Computed values

Compound	System	Theory	Remark	Surface segregation energy from the fifth atomic layer to a covered site (negative if favourable) [eV]
H-terminated GaN(0001)	neutral Ca atom on Ga's site, H on three top atoms in four, 1.05 nm² cell	r2SCAN+rVV10	this method missed its lab check; includes a rearrangement of the surface; may include the trapping of the dopant's carrier; other bonds change too; the polar slab has an unscreened field	-1.93